DFT results

According to HSE06, K2NiF4-type Ca2GeO4 (I4/mmm) (+1.5% uniaxial strain along [110]) has an avg. transverse strain ε_T of -0.316 %. According to r²SCAN, Ba3Ta2CrO9 (P-3m1) (+2% uniaxial strain along [0001]) has an avg. transverse strain ε_T of -0.490 %. At the PBEsol level, ordered K0.5Na0.5Sr0.5Ca0.5I3 (R3) (-1% axial strain in the [11-20] direction) shows an avg. transverse strain ε_T of 0.385 %. According to PBEsol, CrAl3 (I4/mmm) (-1% axial strain in the [001] direction) (remark: not the ground state) has an avg. transverse strain ε_T of 0.236 %. According to PBEsol, Gd2MoO2 (I4/mmm) (-1% axial strain in the [001] direction) has an avg. transverse strain ε_T of 0.285 %. According to HSE06, Sr2RuFeO6 (C2/m) (+0.5% axial strain in the [100] direction) has an avg. transverse strain ε_T of -0.132 %. According to r²SCAN, SrTa4O11 (P6322) (+1% uniaxial strain along [1-100]) has an avg. transverse strain ε_T of -0.446 %. At the r²SCAN level, ordered Hf0.2Ti0.8N (I4/mmm) (+0.75% axial strain in the [110] direction) shows an avg. transverse strain ε_T of -0.139 %. At the r²SCAN level, CdPb4S4Se (R3m) (+2.25% uniaxial strain along [11-20]) shows an avg. transverse strain ε_T of -0.738 %. At the HSE06 level, Mg2BeZn2Te5 (I-4m2) (-2.4% uniaxial strain along [110]) (remark: doubtful: the cell may not be fully relaxed) shows an avg. transverse strain ε_T of 0.712 %. According to r²SCAN, MoRuCo (P63/mmc) (+2.25% axial strain in the [1-100] direction) has an avg. transverse strain ε_T of -0.612 %. According to r2SCAN+D3(BJ), In3Te4 (R-3m) (-0.8% axial strain in the [1-100] direction) has an avg. transverse strain ε_T of 0.248 %.